Simulation summary

Calculations on Ag2CdGeTe3Se (Cm) with r²SCAN+rVV10 shifted to the HSE06 gap yield a calculated blueshift of the absorption onset from the bandgap of 0.03 eV, a photon energy at which the direct absorption coefficient reaches 10 μm⁻¹ of 1.45 eV, a linear absorption coefficient (direct transitions, 589 nm) of 23 per μm and a theoretical maximum power conversion efficiency of a 0.5 μm thick solar cell from direct absorption of 20.0 %. With r²SCAN+rVV10 shifted to the HSE06 gap, we obtain for Tl5Br4F (I4/mmm) a calculated blueshift of the absorption onset from the bandgap of 0.00 eV, a photon energy at which the direct absorption coefficient reaches 10 μm⁻¹ of 3.56 eV, a linear absorption coefficient (direct transitions, 589 nm) of 0.00 per μm and a theoretical maximum power conversion efficiency of a 0.5 μm thick solar cell from direct absorption of 12.4 %. With r²SCAN shifted to the HSE06 gap, we obtain for LaAuS2 (lanthanum gold sulfide) (Pbcm) a calculated blueshift of the absorption onset from the bandgap of 0.25 eV, a photon energy at which the direct absorption coefficient reaches 10 μm⁻¹ of 2.99 eV, a linear absorption coefficient (direct transitions, 589 nm) of 0.00 per μm and a theoretical maximum power conversion efficiency of a 0.5 μm thick solar cell from direct absorption of 13.9 %. Calculations on C22H16N2 (P-1) with r²SCAN+rVV10 shifted to the HSE06 gap yield a calculated blueshift of the absorption onset from the bandgap of 0.35 eV, a photon energy at which the direct absorption coefficient reaches 10 μm⁻¹ of 3.61 eV, a linear absorption coefficient (direct transitions, 589 nm) of 0.00 per μm and a theoretical maximum power conversion efficiency of a 0.5 μm thick solar cell from direct absorption of 1.6 %.